crystal & symmetry & system & method & remark & result & observed \\
\hline
SrBi$_{2}$TiO$_{6}$ & R3, rhombohedral & N replacing O (2-fold site), 8.33% N & r2SCAN & - & length of lattice vector c 15.06 Å; mean distance between the dopant and the closest atom 1.983 Å; relative change in volume per atom -0.222 % & - \\
CaGe$_{3}$S$_{4}$ & Pm, monoclinic & neutral H interstitial, 32-atom cell & HSE06 & doubtful: the cells may differ in a second way, such as a distortion that only some of them made, so their differences needn't come from the stated change & computed largest eigenvalue gap in the neighborhood of the Fermi level 0.727 eV & - \\
lanthanum stannate pyrochlore & - & H replacing O (next to 4 La), 1 in 28 & HSE06 & doubtful & total magnetic moment per cell 0.500 μ_B; highest spin moment of any atom 0.050 μ_B & - \\
Al$_{5}$GaP$_{4}$As$_{2}$ & Cm, monoclinic & - & r2SCAN & - & m$_{h}$* (harmonic average over directions) 0.305 m_0 & - \\
Li$_{2}$MgSnSe$_{4}$ & Pc, monoclinic & - & r2SCAN & - & ρ 3.798 g/cm³; mean NN distance 2.539 Å; lattice constant a 6.792 Å; lattice parameter b 7.202 Å; length of lattice vector c 10.82 Å; cell angle beta (conventional cell) 128.7 ° & Li2MgSnSe4 (orthorhombic): density 3.867 g/cm³ (calculated from X-ray cell) \\
La$_{5}$P$_{4}$Sb & C2/m, monoclinic & (100) surface, 6.2 Å film & r2SCAN & - & mean NN distance 2.785 Å; height difference between the highest and lowest nuclei in the film 4.498 Å; shortest nearest-neighbor distance 2.733 Å & - \\
TiTa$_{3}$ & P4/mmm, tetragonal & neutral Ta vacancy defect (next to 4 Ta and 4 Ti), 32-atom cell & r2SCAN+SOC & - & electronic DOS in a window of about ±0.4 eV centered on the Fermi energy 1.380 states/eV per atom & - \\
TiVMoCo & F$\bar{4}$3m, cubic & neutral Co on the Mo site, 32-atom cell, from the pure elements & PBEsol & - & formation energy E$_{f}$ 0.10 eV & - \\